Simulation summary

* gaseous BMeF2, name: difluoro(methyl)borane: ωB97X-D3(BJ) zero-point vibrational energy (ZPVE) 1.266 eV, lowest normal-mode frequency (harmonic) 124 cm^-1, maximum harmonic vibrational wavenumber 3170 cm^-1
* gaseous Fe(CO), name: carbonyliron: ωB97X-D3(BJ) (remark: a ground state's spin is unsure; the neutral has a lower form) zero-point vibrational energy (ZPVE) 0.181 eV
* gaseous NbOBr3, name: tribromooxoniobium: ωB97X-D3(BJ) zero-point vibrational energy (ZPVE) 0.169 eV, lowest normal-mode frequency (harmonic) 69 cm^-1, maximum harmonic vibrational wavenumber 1089 cm^-1
* gaseous AlClBr, name: bromochloroaluminium: ωB97X-D3(BJ) zero-point vibrational energy (ZPVE) 0.066 eV
* gaseous WH2F⁺, triplet, cation of: fluorodihydridotungsten: ωB97X-D3(BJ) zero-point vibrational energy (ZPVE) 0.405 eV
* gaseous ClO3F, name: fluorotrioxochlorine: ωB97X-D3(BJ) zero-point vibrational energy (ZPVE) 0.450 eV, lowest normal-mode frequency (harmonic) 417 cm^-1, maximum harmonic vibrational wavenumber 1375 cm^-1
* gaseous Mo(cod)(CO), name: carbonyl(1,5-cyclooctadiene)molybdenum: ωB97X-D3(BJ) zero-point vibrational energy (ZPVE) 5.194 eV
* gaseous AsH2(NEtMe), name: (ethylmethylamino)arsine: ωB97X-D3(BJ) zero-point vibrational energy (ZPVE) 3.475 eV
* gaseous SiMe(NCO)⁻, doublet, anion of: (isocyanato)(methyl)silicon: ωB97X-D3(BJ) zero-point vibrational energy (ZPVE) 1.328 eV, lowest normal-mode frequency (harmonic) 67 cm^-1, maximum harmonic vibrational wavenumber 3087 cm^-1
* gaseous SiCl2(py), name: dichloro(pyridine)silicon: ωB97X-D3(BJ) zero-point vibrational energy (ZPVE) 2.601 eV
* gaseous HfCl(NH2)2, name: diamidochlorohafnium: ωB97X-D3(BJ) zero-point vibrational energy (ZPVE) 1.347 eV, lowest normal-mode frequency (harmonic) 56 cm^-1, maximum harmonic vibrational wavenumber 3649 cm^-1
* gaseous B2Br4, name: diboron tetrabromide: ωB97X-D3(BJ) zero-point vibrational energy (ZPVE) 0.309 eV, lowest normal-mode frequency (harmonic) 16 cm^-1, maximum harmonic vibrational wavenumber 1136 cm^-1
* gaseous GaBr2I⁻, doublet, anion of: dibromoiodogallium: ωB97X-D3(BJ) zero-point vibrational energy (ZPVE) 0.057 eV
* gaseous SiI2⁺, doublet, cation of: diiodosilylene: ωB97X-D3(BJ) zero-point vibrational energy (ZPVE) 0.058 eV
* gaseous Al(SiH3)Cl2, name: dichloro(silyl)aluminium: ωB97X-D3(BJ) zero-point vibrational energy (ZPVE) 0.768 eV, lowest normal-mode frequency (harmonic) 34 cm^-1, maximum harmonic vibrational wavenumber 2254 cm^-1
* gaseous Bi(SiH3)3, name: tris(silyl)bismuth: ωB97X-D3(BJ) zero-point vibrational energy (ZPVE) 2.064 eV